First-principles data

the reaction TaI2* → TaI* + I* on Al-terminated Al3Ta(110) by rev-vdW-DF2 → length of the breaking Ta-I bond in the transition state 4.68 Å, imaginary frequency of the transition state (magnitude, rigid slab) 19 1/cm, net Bader charge of the adsorbate at the transition state -1.23 e, zero-point energy correction to the forward activation energy 0.00 eV
clean Ru(0001) surface, reaction AlH3(NMe3) → AlH2(NMe3)* + H* (AlH3(NMe3) = trihydrido(trimethylamine)aluminium) at a full inhibitor layer of aniline (bound by aniline → C6H6N* + ½ H2; 1.9 per nm²), supercell area 1.57 nm², p_gas = 10 Pa by transition-state theory on r2SCAN+rVV10 (remark: not checked against measurements; assumes that the H is carried off; no path to this product was searched; with estimated vibrations) → log₁₀ of the net reaction rate per surface site (s⁻¹) at 150 °C, side reactions ignored 4.4, log₁₀ of the net reaction rate per surface site (s⁻¹) at 250 °C, side reactions ignored 4.4, log₁₀ of the net reaction rate per surface site (s⁻¹) at 350 °C, side reactions ignored 4.3
an isolated pair of neutral C and In atoms, lowest electronic state found by scalar-relativistic r2SCAN → ε_HOMO(R = 0.15 Å) -7.38 eV, ε_HOMO(R = 0.2 Å) -6.40 eV, ε_HOMO(R = 0.25 Å) -6.57 eV, ε_HOMO(R = 0.3 Å) -6.54 eV, ε_HOMO(R = 0.35 Å) -6.62 eV, ε_HOMO(R = 0.4 Å) -6.55 eV
interstitial O in amorphous In-Ga-Zn-O with an In:Ga:Zn atomic ratio of 3:2:1, at a site where it rests at charge 0 as a peroxide ion, with O bonded to In at 2.13 Å, In at 2.27 Å, and O bonded to In at 2.23 Å, In at 2.25 Å, In at 2.34 Å, Fermi level at the conduction band minimum, against ½O2 by DFT-HSE06 (remark: a learned potential made the glass; not checked against measurements, and a related check on crystals missed; a single hole may be bound too weakly; one site in one model) → formation energy at charge -1 0.48 eV